{"compound": "TaAlF5", "space_group": "Immm", "system": "+3% biaxial strain in the (001) plane", "method": "PBE+D3(BJ)", "longest Al–neighbour distance in the first coordination sphere [Å]": 1.859, "out-of-plane strain normal to (001) [%]": -0.617}